PBEsol + a Boltzmann size-effect model predicts that PtLi [P6̄m2, #187] (averaged over orientations, single crystal with fully diffuse surfaces) (remark: not checked against measurements; its bulk resistivity comes from a calculation that missed its lab check) has a square-wire resistivity at 295 K (5 nm wide) of 37.7 μΩ cm, a square-wire resistivity at 295 K (10 nm wide) of 22.0 μΩ cm, a square-wire resistivity at 295 K (20 nm wide) of 14.0 μΩ cm and a square-wire resistivity at 295 K (50 nm wide) of 9.12 μΩ cm.
r2SCAN + a Boltzmann size-effect model gives ZrAu3 [Pmmn] ((101) top surface, current along [010], single crystal with fully diffuse surfaces, with the a axis shorter than b) (remark: not checked against measurements; its bulk resistivity comes from a calculation that missed its lab check) a square-wire resistivity at 295 K (5 nm wide) of 36.8 μΩ cm, a square-wire resistivity at 295 K (10 nm wide) of 28.3 μΩ cm and a square-wire resistivity at 295 K (20 nm wide) of 24.0 μΩ cm.
r2SCAN + a Boltzmann size-effect model predicts that Ru₂MgSc₃ [P4/mmm, #123] ((110) top surface, current in that plane and perpendicular to [1-10], single crystal with fully diffuse surfaces) (remark: not checked against measurements; its bulk resistivity comes from a calculation that missed its lab check) has a square-wire resistivity at 295 K (5 nm wide) of 19.9 μΩ cm, a square-wire resistivity at 295 K (10 nm wide) of 15.4 μΩ cm and a square-wire resistivity at 295 K (20 nm wide) of 12.9 μΩ cm.
r2SCAN + a Boltzmann size-effect model gives hcp zinc metal ((10-10) top surface, current in that plane and perpendicular to [-12-10], single crystal with fully diffuse surfaces) (remark: not checked against measurements) a square-wire resistivity at 295 K (5 nm wide) of 20.7 μΩ cm, a square-wire resistivity at 295 K (10 nm wide) of 14.3 μΩ cm and a square-wire resistivity at 295 K (20 nm wide) of 10.9 μΩ cm.
r2SCAN + a Boltzmann size-effect model predicts that CuMg₂ [Fddd, #70] ((010) top surface, current in that plane and perpendicular to [100], single crystal with fully diffuse surfaces, with a the shortest axis and c the longest) (remark: not checked against measurements; its bulk resistivity comes from a calculation that missed its lab check) has a square-wire resistivity at 295 K (5 nm wide) of 47.5 μΩ cm, a square-wire resistivity at 295 K (10 nm wide) of 27.3 μΩ cm and a square-wire resistivity at 295 K (20 nm wide) of 17.1 μΩ cm.
r2SCAN + a Boltzmann size-effect model predicts that Ni2ZnGe [Fm-3m] ((110) top surface, current in that plane and perpendicular to [1-10], single crystal with fully diffuse surfaces) (remark: not checked against measurements; its bulk resistivity comes from a calculation that missed its lab check) has a square-wire resistivity at 295 K (5 nm wide) of 32.6 μΩ cm, a square-wire resistivity at 295 K (10 nm wide) of 23.6 μΩ cm and a square-wire resistivity at 295 K (20 nm wide) of 18.8 μΩ cm.
r2SCAN + SOC + a Boltzmann size-effect model predicts that hexagonal niobium disilicide (averaged over orientations, single crystal with fully diffuse surfaces) (remark: not checked against measurements; its bulk resistivity comes from a calculation that missed its lab check) has a square-wire resistivity at 295 K (5 nm wide) of 76.2 μΩ cm, a square-wire resistivity at 295 K (10 nm wide) of 54.7 μΩ cm, a square-wire resistivity at 295 K (20 nm wide) of 43.9 μΩ cm and a square-wire resistivity at 295 K (50 nm wide) of 37.6 μΩ cm.
r2SCAN + a Boltzmann size-effect model predicts that β-MoB [Cmcm] ((101) top surface, current along [10-1], single crystal with fully diffuse surfaces) (remark: not checked against measurements; its bulk resistivity comes from a calculation that missed its lab check) has a square-wire resistivity at 295 K (5 nm wide) of 27.0 μΩ cm, a square-wire resistivity at 295 K (10 nm wide) of 19.9 μΩ cm and a square-wire resistivity at 295 K (20 nm wide) of 16.4 μΩ cm.